DFT results

HSE06 predicts that In on Sn's site next to Sb on Sn's site in rutile SnO2 in P42/mnm (charge +1, spin 1/2, about Cs symmetry, nucleus: Sn with 6 O at 1.99 to 2.15 Å, 2.15 Å from the atom with the most spin) (remark: the isotropic part lacks core polarization) has a principal ¹¹⁹Sn hyperfine coupling constant of smallest magnitude of 108 MHz, an intermediate-magnitude principal component of the tin-119 hyperfine interaction of 112 MHz and a largest-magnitude principal value of the ¹¹⁹Sn hyperfine tensor of 124 MHz.